Crystal & Symmetry & System & Functional & Result & lab value \\
\hline
InGa7As8 & F-43m & - & r2SCAN meta-GGA & average volume per atom 23.4 Å³ per atom & - \\
La6TbTe8 & No. 225 & - & r2SCAN meta-GGA & average volume per atom 35.9 Å³ per atom & - \\
LiCuZrTe3 & No. 62 & - & B3LYP & average volume per atom 29.4 Å³ per atom & - \\
SnTe & No. 63 & - & HSE06 hybrid DFT & calculated minimum direct band gap 0.86 eV & SnTe (Fm-3m): band gap = 0.3 eV (0 K) \\
PbO2(201) slab & No. 62 & - & r2SCAN meta-GGA & surface energy σ 0.62 J/m² & - \\
CuZn2AlS4 & I-42m & temperature: 300, carriers: electrons, doping: 19 & r2SCAN's bands with HSE06's correction to the gap (without spin-orbit coupling) & calculated bandgap used in the calculation 3.02 eV & - \\
orthorhombic PrBO3 & - & - & r2SCAN meta-GGA & smallest zone-centre mode Grüneisen parameter γ_i (ω > 50 cm⁻¹) -0.24; Gruneisen parameter of the highest-frequency Gamma-point phonon 0.37; pressure derivative of the highest zone-centre vibrational frequency 4.45 cm⁻¹ per GPa; highest zone-centre vibrational wavenumber excluding the longitudinal-optical (LO) shift 1393 cm-1; ∂ω/∂P (highest-energy Raman-active phonon) 4.45 cm⁻¹ per GPa; bulk modulus B under hydrostatic conditions 116 GPa & - \\
Nd2RuAl3 & P63/mmc & (21-30) surface & r2SCAN+rVV10 & surface energy σ 1.50 J/m² & - \\